Computed values

Formula & Symmetry & Theory & Remark & Energy of mixing from In2GaAlSb4 and In2GaAlAs4 in the Cm structure [meV/atom] \\
\hline
In2GaAlSb3As & Cm & HSE03 & doubtful: it includes the strain energy of another functional's geometry & 3.622 \\